Calculated properties

Task: estimate the r2SCAN result for CuAuBi3 in P2_1/m, #11.
Answer: mean distance from the Cu site to its 9 nearest neighbours 2.830 Å